Simulation summary

F₆PbPt (space group #166) by SevenNet-0 (machine-learned potential) -> volume 14.3 A^3/atom
Ir₅Sn₇ (space group #107), Co_{Ir} (9-fold site), 1 out of 15 by SevenNet-0 (machine-learned potential) -> substitutional energy 0.40 eV
K2NaNbSe4 (space group I-42m), (100) surface, 8.0 Å film by hybrid DFT (HSE06) (remark: doubtful: the cells may differ in a second way, such as a distortion that only some of them made, so their differences needn't come from the stated change) -> specific surface energy 0.15 J/m2
Y6RuSb2 (space group P-62m), neutral Ru interstitial, 27-atom cell, from the pure elements by hybrid DFT (HSE06) (remark: doubtful: it includes the strain energy of another functional's geometry) -> E_f 0.17 eV
AlIn₆Mg₅ (space group #71), neutral Va_{In} (next to 1 Al, 4 In and 7 Mg), cell size N_atoms = 36 by DFT (r2SCAN) -> avg. 1NN radial relaxation around the defect (+ outward, − inward) -0.065 Å, largest displacement of a host atom 0.150 Å
As₁₂Ru₄Y (space group #204) by DFT (r2SCAN) -> ΔEf -0.50 eV/atom
RuIr5Ga4 (space group P4/mmm) by DFT-PBEsol (remark: without LO-TO splitting) -> highest-frequency Γ mode without LO–TO splitting 242 cm-1
Fe₃Pt (space group #223) by PBEsol+DMFT -> highest long-lived on-site d-electron moment in the paramagnetic (PM) phase 2.419 μB, largest instantaneous d-electron local moment 2.705 μB
anti-CdI2-type Ti2O (space group P-3m1) by DFT (r2SCAN) -> volume 12.2 A^3/atom
CoCrTi₂ (space group #123), neutral Va_{Co}, 32-atom cell, μi = μi(pure element) by PET-OMat-S (machine-learned potential) -> E_f 1.77 eV
PbYbZn, (10-10)-cut slab, about 8 Å thick, with mercury in place of the outermost zinc by HSE12 -> calculated electronic band gap 0.00 eV
Au₄Ti₃ (space group #139) by N12 -> electronic density of states near the Fermi level (within about 0.4 eV) 0.744 states/eV per atom, spin polarisation near the Fermi level 3.84 %, maximum site-projected spin moment 0.189 μB